We ran rev-vdW-DF2 on an atomically thin sheet of MnP$_2$SnS$_6$ (C2, no. 5) (2-layer stack) and found that its max. atomic spin moment m$_s$ is 4.207 μ_B.
When SrCaScRuO$_6$ (R3, no. 146) is calculated with PW91, the max. atomic spin moment m$_s$ is 1.745 μ_B.
We ran PBEsol on In$_4$Ga$_{19}$GeAs$_{24}$ (P3m1, no. 156) (remark: doubtful) and found that its max. atomic spin moment m$_s$ is 0.039 μ_B.
When a sheet of NiTiCl6 (R3) (2 layers) is calculated with PBEsol, the max. atomic spin moment m$_s$ is 1.389 μ_B.